Computed values

Formula & Symmetry & Case & Functional & Spin population summed over all Ga atoms [electrons] & Spin population summed over all Ge atoms [electrons] & Spin population summed over all N atoms [electrons] & Spin population summed over all O atoms [electrons] \\
\hline
β-Ga2O3 & C2/m & Ge on Ga's site next to N on O's site, charge +1, spin 1/2, on the Ga site with 4 O at a mean 1.84 Å and the O site with 3 Ga at a mean 1.87 Å, about C1 symmetry & HSE06 & -0.01 & 0.00 & 0.87 & 0.15 \\